Simulation summary

PET-MAD (a learned potential) predicts that a (10-14) grain boundary in Ru, second form, with C in hole 2 and C in hole 3 and its roomy atom taken out has a mean segregation energy ΔE_seg per point defect of -1.01 eV, an E_GB of 1.15 J/m^2 and an excess volume ΔV/A of 1.01 angstrom.

PET-MAD (a learned potential) predicts that the Σ5(310) GB of W (3-fold cell) interstitially co-doped with Si at position 2 and C at position 3 has a mean segregation energy ΔE_seg per point defect of -1.22 eV and an excess volume ΔV/A of 0.589 angstrom.

the mean of r²SCAN and BEEF-vdW gives oxygen adsorbed on a single atomic layer of rhenium on tungsten (110) subjected to +0.7% strain an O adatom adsorption energy (1/4 ML) of -3.49 eV, an O adsorption energy (θ = 1/4 → 1/2 ML) of -3.18 eV, a differential adsorption energy of oxygen on going from 1/2 to 1 monolayer of -2.71 eV, a work function change at 1/4 ML of 0.22 eV, an out-of-plane O vibration frequency at 1/4 monolayer of 495 cm^-1 and a surface–subsurface layer swap energy with adsorbed O of -0.13 eV per atom.

OrbMol (a learned potential, on PBE0 structures) gives the expulsion of CO from (H3C)3Si–OCF an E_act of 0.715 eV and a reaction energy of -2.132 eV.

LDA (CP2K, unrelaxed, minimal basis) predicts that a Σ = 5 (210) CSL boundary of Cu in its second atomic arrangement with O inserted in cavity no. 1 has a grain boundary specific resistivity of 0.6071 fΩ m².

DFT-r2SCAN gives Sb for Si in plane 1 (site 1, with 2 Pt and 2 Si as neighbours) at a contact of amorphous Pt0.50Si0.50 on Si, sample 2 a volume expansion caused by the dopant of 11.5 Å³, an E_res after dopant removal of 0.0025 eV and a magnitude of the residual volume change after removing the dopant of 0.16 Å³.

PET-MAD (a learned potential) predicts that a Σ13(510) CSL boundary in Ir whose atomic site of large local volume is vacant has a mean segregation energy ΔE_seg per point defect of -0.603 eV, an E_GB of 2.11 J/m^2 and an excess volume ΔV/A of 0.697 angstrom.

HSE06 + SOC gives Ga_Si at the a-Ti0.50(Si,Ge)0.50/Si0.5Ge0.5 interface (wide sample 3, layer 5, site 3, nearest neighbors: 1 Ge, 3 Si) a bulk-to-site segregation energy of -0.235 eV and an electron SBH shift of 0.407 eV.